{"formula": "TiVGaC", "sg": "P3̄m1, no. 164", "xc": "r2SCAN meta-GGA", "ρ(300 K) for 8 nm × 8 nm wire (r2SCAN, SOC-corrected where applicable) [uOhm cm]": 55.7, "Drude relaxation time at 300 K (r2SCAN, with any spin-orbit correction) [fs]": 22.0, "electron-phonon resistivity at 77 K in the Ziman approximation [uOhm cm]": 3.20, "Drude plasma frequency from r2SCAN, SOC-corrected where applicable [eV]": 2.64, "temperature coefficient of the phonon-limited resistivity at 300 K (r2SCAN, with any spin-orbit correction) [% per K]": 0.418, "ρ_max/ρ_min over directions (r2SCAN, SOC-corrected where applicable)": 1.19}
{"formula": "Ti₃Nb₂C₄", "sg": "C2/m, no. 12", "xc": "r2SCAN meta-GGA", "ρ(300 K) for 8 nm × 8 nm wire (r2SCAN, SOC-corrected where applicable) [uOhm cm]": 38.1, "Drude relaxation time at 300 K (r2SCAN, with any spin-orbit correction) [fs]": 16.0, "electrical resistivity due to phonon scattering at 77 K in the Ziman approximation, using r2SCAN with any correction for spin-orbit interaction [uOhm cm]": 2.23, "Drude plasma frequency from r2SCAN, SOC-corrected where applicable [eV]": 3.19, "temperature coefficient of the phonon-limited resistivity at 300 K (r2SCAN, with any spin-orbit correction) [% per K]": 0.469, "ρ_max/ρ_min over directions (r2SCAN, SOC-corrected where applicable)": 1.82}